First-principles data

(001) HfTiBi surface (#62), 9.1 Å film | hybrid DFT (HSE06) | density of states within about 0.2 eV of the Fermi level: 0.603 states/eV per atom
Y4Ir2Pd (R-3m), (10-11) surface, 4.1 Å film | hybrid DFT (HSE06) | density of states within about 0.2 eV of the Fermi level: 0.605 states/eV per atom
Sr₄RhAg, (010)-oriented film, about 14 Å thick (on the ordered crystal's own axes) | DFT (PBEsol) | density of states within about 0.2 eV of the Fermi level: 0.679 states/eV per atom
Mn6Co5Ga (Cmmm), (010) surface, 12.0 Å film | DFT (r2SCAN) | density of states within about 0.2 eV of the Fermi level: 0.580 states/eV per atom | spin polarisation near the Fermi level: -23.03 % | largest spin moment on one atom: 3.838 μB
(112̄0) La₂CoSi surface (#160), 10.1 Å film | DFT (PBEsol) | density of states within about 0.2 eV of the Fermi level: 0.976 states/eV per atom
Ti4AuC2As (P-6m2), (11-20) surface, 4.6 Å film | hybrid DFT (HSE06) | density of states within about 0.2 eV of the Fermi level: 0.433 states/eV per atom
La₃Y₂Au₃, (001)-oriented film, about 11 Å thick (on the ordered crystal's own axes) | hybrid DFT (HSE06) | density of states within about 0.2 eV of the Fermi level: 1.084 states/eV per atom
(101) Sr₃Co₂O₄Cl₂ surface (#139), 11.4 Å film | DFT (r2SCAN) (remark: doubtful) | density of states within about 0.2 eV of the Fermi level: 0.157 states/eV per atom